We ran r2SCAN+rVV10 on TiMo (Cmmm, orthorhombic) (remark: doubtful: it includes the strain energy of another functional's geometry) and found that its energy relative to the Pmm2 phase is 5.93 meV per atom.
We ran DFT (PBEsol) on NaMnO2 (P2/c, monoclinic) ((010)-plane biaxial strain: -0.8%) and found that its electron band mass is 1.72 mₑ.